First-principles data

InGa4Al (C2/m) | r2SCAN | occupation n_5s per In atom: 1.3 | occupied In 5s band centre relative to E_F: -4.29 eV | occupation n_5p per In atom: 1.5 | occupied In 5p band centre relative to E_F: -3.79 eV | occupation n_4s per Ga atom: 1.2 | occupied Ga 4s band centre relative to E_F: -5.70 eV